r2SCAN+rVV10 predicts that an Al atom (in C2H6Al; bonded to 2 C, and to Al of the surface) of the adsorbed product of the step AlMe3 → AlMe2* + Me* on bare Al(111) (coverage 0.91 per nm²) (remark: the product may have lower forms) has a d_Al-C of 1.97 Å, a d(Al–Al) to the surface of 2.77 Å and a height h above the top non-H atom of the adsorbate-free slab of 2.3 Å.